Relaxed structures from a DFT study of the aqueous cleavage of the Si-Si bond of Si(OH)3-SiH(SiH3)2 (a cluster model of silicon) by HF; 3 further explicit waters

They can include metastable forms and fragments. Learned potentials proposed many of the starting structures.

The reactants' complex (1 F, 17 H, 6 O and 4 Si atoms, singlet), relaxed in B3LYP-D4 in a continuum of water:
28
pbc="F F F"
O -0.621 -2.456 -0.621
Si -0.877 -0.841 -0.718
O -2.209 -0.708 -1.666
O 0.366 -0.061 -1.483
Si -1.19 0.15 1.384
Si 0.593 -0.318 2.838
Si -1.331 2.479 1.131
F -2.638 1.81 -2.72
O -0.263 2.266 -2.694
O 2.751 -0.688 -0.471
O 1.795 -3.134 0.48
H 0.215 -2.767 -0.194
H -2.47 0.173 -2.006
H 1.288 -0.209 -1.121
H -2.447 -0.355 2.008
H 0.331 0.252 4.187
H 1.849 0.282 2.316
H 0.804 -1.783 2.986
H -1.554 3.148 2.441
H -2.442 2.86 0.22
H -0.059 2.992 0.559
H -1.644 2.047 -2.748
H 0.099 1.438 -2.279
H 0.113 2.303 -3.588
H 2.534 -1.558 -0.065
H 3.01 -0.121 0.272
H 2.215 -3.928 0.112
H 1.783 -3.273 1.441

The products' complex (1 F, 17 H, 6 O and 4 Si atoms, singlet), relaxed in B3LYP-D4 in a continuum of water:
28
pbc="F F F"
O -0.825 1.88 1.849
Si 0.234 1.927 0.613
O 1.279 0.686 0.579
O -0.513 2.065 -0.806
Si -1.322 -1.726 -0.927
Si -3.309 -0.496 -0.689
Si -0.465 -2.284 1.188
F 1.055 3.278 0.934
O 2.49 -0.146 2.774
O 0.782 1.465 -3.032
O 2.522 -0.196 -1.725
H -1.453 1.143 1.907
H 2.111 0.035 -0.86
H -0.328 -0.945 -1.704
H -1.608 -2.978 -1.682
H -3.149 0.536 0.369
H -3.69 0.18 -1.957
H -4.418 -1.402 -0.287
H -0.651 -1.161 2.143
H -1.201 -3.462 1.721
H 0.98 -2.626 1.125
H 1.738 0.39 1.418
H 2.898 0.575 3.28
H 1.847 -0.543 3.385
H -0.031 1.866 -1.663
H 1.275 2.216 -3.396
H 2.281 -1.123 -1.876
H 1.471 0.847 -2.678

An intermediate (1 F, 17 H, 6 O and 4 Si atoms, singlet), relaxed in B3LYP-D4 in a continuum of water:
28
pbc="F F F"
O 0.507 -1.266 -0.808
Si 0.25 0.241 -0.082
O -0.146 1.543 -1.093
O -1.483 -0.209 0.068
Si 0.531 0.532 2.236
Si 1.492 -1.437 3.071
Si 1.986 2.305 2.713
F 1.962 0.612 -0.263
O -1.935 1.349 -3.146
O -2.752 -0.81 -1.973
O -1.082 -2.713 -2.475
H 1.437 -1.407 -1.041
H 0.629 2.062 -1.36
H -2.006 0.425 0.581
H -0.75 0.748 2.975
H 0.591 -2.603 2.859
H 2.769 -1.715 2.361
H 1.791 -1.359 4.528
H 3.383 1.944 2.352
H 1.623 3.529 1.946
H 1.973 2.665 4.159
H -1.446 1.223 -3.974
H -2.522 -0.017 -2.568
H -1.242 1.486 -2.448
H -2.203 -1.597 -2.313
H -2.25 -0.558 -1.053
H -0.682 -2.724 -3.359
H -0.427 -2.248 -1.893

An intermediate (1 F, 17 H, 6 O and 4 Si atoms, singlet), relaxed in B3LYP-D4 in a continuum of water:
28
pbc="F F F"
O -1.16 -0.204 1.667
Si -2.329 -0.079 0.543
O -3.316 -1.336 0.846
O -1.797 0.043 -0.977
Si 1.609 1.318 0.534
Si 2.257 1.408 -1.726
Si 0.274 3.255 0.54
F -3.154 1.284 0.773
O -0.172 -2.761 2.101
O -0.128 -1.891 -1.931
O 1.331 -1.918 0.237
H -0.264 0.169 1.434
H -4.122 -1.45 0.319
H -1.216 -0.662 -1.356
H 2.852 1.858 1.206
H 3.318 0.404 -2.052
H 1.103 1.061 -2.613
H 2.779 2.709 -2.252
H -0.323 3.549 1.88
H 0.955 4.522 0.128
H -0.889 3.108 -0.387
H -0.652 -1.91 2.21
H -0.556 -2.727 -2.181
H 0.762 -2.327 1.006
H 0.285 -2.918 2.943
H 0.374 -1.609 -2.714
H 0.789 -1.983 -0.618
H 1.39 -0.912 0.44
